Task: estimate the r2SCAN+U+rVV10 result for CsPbFe2Br8 (space group No. 8).
Answer: Cs 5p PDOS per atom integrated over occupied states 6.0, band center ε_5p − E_VBM of occupied Cs states -7.25 eV, Pb 6s PDOS per atom integrated over occupied states 2.0, band center ε_6s − E_VBM of occupied Pb states -6.86 eV, Pb 6p PDOS per atom integrated over occupied states 1.4 and Fe 3d PDOS per atom integrated over occupied states 6.1

Q: What does DFT-r2SCAN give for Y3NiPd2In3 (space group No. 189)?
A: The DOS(EF) is 0.87 per eV per atom.

Q: What does DFT-r2SCAN give for Ti6IrN (space group No. 2)?
A: The intensity reflection coefficient at 450 nm is 53 %, the intensity reflection coefficient at 550 nm is 55 %, the intensity reflection coefficient at 633 nm is 56 % and the intensity reflection coefficient at 650 nm is 56 %.

Task: estimate the DFT-r2SCAN result for Mg5I2O12 (space group No. 1).
Answer: energy above the convex hull 0.0 meV/atom, cohesive energy (E_coh) 4.13 eV per atom, crystallographic density Dx 4.61 g/cm^3 and SOC-corrected formation energy -1.740 eV per atom

Q: What does DFT-r2SCAN give for SrPd7Bi2P2 (space group No. 12)?
A: The ε2^inter(3 eV) is 11 and the ε2^inter(5 eV) is 6.1.

Task: estimate the DFT-r2SCAN result for Ba3NpHf2O9 (space group P-3m1).
Answer: density-of-states mass of conduction electrons 17 m₀, effective density of states in the conduction band at 300 K 1.7e+21 per cm³, energy difference from the first conduction band to the next with the same spin 0.19 eV, effective mass of holes 18 m₀, hole density-of-states effective mass 15 m₀ and effective DOS Nv (T = 300 K) 1.5e+21 per cm³

Task: estimate the DFT-r2SCAN result for Ag4Zn2Ga5 (space group No. 12).
Answer: orbital-resolved DOS at EF for Ag 4d (eV⁻¹ per Ag atom) 0.052, orbital-resolved DOS at EF for Zn 3d (eV⁻¹ per Zn atom) 0.008, orbital-resolved DOS at EF for Ga 4s (eV⁻¹ per Ga atom) 0.092 and orbital-resolved DOS at EF for Ga 4p (eV⁻¹ per Ga atom) 0.32

Q: What does r2SCAN+rVV10 give for C14H17NO2 (space group No. 4)?
A: The mean net atomic charge of C from Bader analysis is 0.18 e, the mean net atomic charge of H from Bader analysis is 0.07 e, the mean net atomic charge of O from Bader analysis is -1.22 e and the mean net atomic charge of N from Bader analysis is -1.27 e.